DFT results

| formula | space group | functional | result |
|---|---|---|---|
| tetragonal LaCuIn5 | P4/mmm, tetragonal | r2SCAN | minimum copper–indium bond distance d_min 2.80 Å; In–In nearest-neighbor distance 2.94 Å; minimum lanthanum–indium bond distance d_min 3.32 Å |
| monoclinic KTiVBr6 | C2/c, monoclinic | r²SCAN+U+rVV10 | minimum titanium–bromine bond distance d_min 2.59 Å; minimum vanadium–bromine bond distance d_min 2.63 Å; minimum potassium–bromine bond distance d_min 3.20 Å |
| monoclinic Ce4C2IBr4 | C2/m, monoclinic | r²SCAN+rVV10 | C–C nearest-neighbor distance 1.41 Å; minimum cerium–carbon bond distance d_min 2.28 Å; minimum cerium–bromine bond distance d_min 2.99 Å; minimum cerium–iodine bond distance d_min 3.30 Å |
| orthorhombic C2H8B2F6LiNO | Cmcm, orthorhombic | r²SCAN+rVV10 | minimum oxygen–hydrogen bond distance d_min 0.97 Å; minimum carbon–hydrogen bond distance d_min 1.09 Å; minimum boron–fluorine bond distance d_min 1.39 Å; minimum carbon–nitrogen bond distance d_min 1.49 Å; minimum lithium–fluorine bond distance d_min 1.99 Å |
| trigonal NaTlPuBr6 | P-31c, trigonal | r²SCAN+rVV10 | minimum plutonium–bromine bond distance d_min 2.76 Å; minimum sodium–bromine bond distance d_min 2.93 Å; minimum thallium–bromine bond distance d_min 3.24 Å |
| monoclinic TiFe2Pt8 | C2/m, monoclinic | r2SCAN | minimum iron–platinum bond distance d_min 2.64 Å; Pt–Pt nearest-neighbor distance 2.71 Å; minimum titanium–platinum bond distance d_min 2.72 Å |
| monoclinic Mn2O(PO4) | C2/c, monoclinic | r²SCAN+U | minimum phosphorus–oxygen bond distance d_min 1.52 Å; minimum manganese–oxygen bond distance d_min 1.92 Å |
| tetragonal ordered SrRuGe0.5Si0.5 | P4mm, tetragonal | r2SCAN | minimum ruthenium–silicon bond distance d_min 2.40 Å; minimum ruthenium–germanium bond distance d_min 2.48 Å; minimum strontium–ruthenium bond distance d_min 3.15 Å |
| monoclinic Pt3AgP | C2/m, monoclinic | r2SCAN | minimum platinum–phosphorus bond distance d_min 2.26 Å; Ag–Ag nearest-neighbor distance 2.83 Å |
| rhombohedral K4Ru(NO2)6 (potassium hexanitroruthenate(II)) | R-3, rhombohedral | r2SCAN | minimum nitrogen–oxygen bond distance d_min 1.25 Å; minimum ruthenium–nitrogen bond distance d_min 2.05 Å; minimum potassium–oxygen bond distance d_min 2.81 Å |
| orthorhombic YNiAg | Cmcm, orthorhombic | r2SCAN | Ni–Ni nearest-neighbor distance 2.32 Å; minimum nickel–silver bond distance d_min 2.75 Å; minimum yttrium–nickel bond distance d_min 2.82 Å |
| tetragonal BaPdPb2Sn | I4mm, tetragonal | r2SCAN | minimum palladium–tin bond distance d_min 2.62 Å; minimum palladium–lead bond distance d_min 2.79 Å; minimum barium–tin bond distance d_min 3.69 Å |
| rhombohedral scandium trifluoride | R-3c, rhombohedral | r2SCAN | minimum scandium–fluorine bond distance d_min 2.02 Å |
| monoclinic Y4AuTeS2 | P2/m, monoclinic | r2SCAN | minimum yttrium–sulfur bond distance d_min 2.74 Å; minimum yttrium–gold bond distance d_min 2.94 Å; minimum yttrium–tellurium bond distance d_min 3.03 Å |
| LiTlThTe3 | Cmcm | r²SCAN+rVV10 | minimum lithium–tellurium bond distance d_min 2.74 Å; minimum thorium–tellurium bond distance d_min 3.13 Å; minimum thallium–tellurium bond distance d_min 3.46 Å |
| LiAuThTe3 | Cmcm | r²SCAN+rVV10 | minimum gold–tellurium bond distance d_min 2.77 Å; minimum lithium–tellurium bond distance d_min 3.02 Å; minimum thorium–tellurium bond distance d_min 3.15 Å |